GGA-PBEsol run on HfTi2 (space group No. 187), (11-20) face, 4.7 Å film finished: electron work function = 3.77 eV
r²SCAN run on ScCu2GaO4 (space group No. 164) finished: cell parameter a = 3.092 Å, cell length c = 11.41 Å, ρ = 5.375 g/cm^3, average nearest-neighbor distance = 1.888 Å, smallest interatomic separation = 1.826 Å